## O3-type sodium chromium disulfide (R$\bar{3}$m, no. 166), (11$\bar{2}$0)-oriented surface, 5.3 Å slab
PBEsol results
E$_{vac}$ − E$_F$: 3.8 eV

## FeS (iron(II) sulfide), sheet
LDA results
E$_{vac}$ − E$_F$: 5.1 eV

## ordered PdGe$_{0.5}$Si$_{0.5}$ (Pmn2$_1$, no. 31), (100)-oriented surface, 8.7 Å slab
r2SCAN results
E$_{vac}$ − E$_F$: 4.6 eV

## MnFePtCo (P4mm, no. 99), (110)-oriented surface, 6.0 Å slab
PBEsol results
E$_{vac}$ − E$_F$: 4.9 eV

## FeSi (P63/mmc), (10-10) surface, 7.2 Å film
PBE results
E$_{vac}$ − E$_F$: 4.5 eV

## fluorite-type platinum dialuminide, (110)-oriented surface, 6.3 Å slab
r2SCAN results
remark: doubtful
E$_{vac}$ − E$_F$: 4.6 eV

## BaPtSi$_3$ (I4mm, no. 107), (100)-oriented surface, 6.6 Å slab
PBEsol results
E$_{vac}$ − E$_F$: 3.7 eV

## CoNiBr$_4$ (C2/m, no. 12), sheet, thickness of 2 layers
LDA results
E$_{vac}$ − E$_F$: 5.5 eV